DFT results

TASK predicts that zinc-blende SiGe (+3.6% shear strain between [001] and [110]) has a calculated energy band gap of 0.88 eV. Measurements on Si0.5Ge0.5 (alloy, amorphous) find an optical gap of 1.45 eV (film, hydrogenated a-Si,Ge:H, about 50 at.% Ge, glow discharge, Tauc plot).